Calculated properties

Sb₂S₃ (antimony(III) sulfide) in C2/m, F substitutional on S (FS), Wyckoff 4i, x = 0.43, y = 0, z = 0.66, growth conditions giving the defect its lowest formation energy / r2SCAN+rVV10 with HSE06 band edges / formation energy with Fermi level in mid gap: 0.41 eV
BaIn2Se4 in Fddd, Ba on In's site, site 32h at 0.09 0.3 0.25, in the growth that favours it most / r2SCAN+rVV10 with HSE06 band edges (remark: further charges may be stable) / formation energy with Fermi level in mid gap: 1.79 eV
InAlSb2 in I-42d, Al vacancy, in the growth that favours it most / r2SCAN+rVV10 with HSE06 band edges (remark: further charges may be stable) / formation energy with Fermi level in mid gap: 1.90 eV
HgCd2S3 in Cmc21, Hg on Cd's site, in the growth that favours it most / r2SCAN+rVV10 with HSE06 band edges / formation energy with Fermi level in mid gap: 0.10 eV